[HSE] Ca1 F6 Mn1 (space group C2/m, No. 12): volume = 16.0 Å³/atom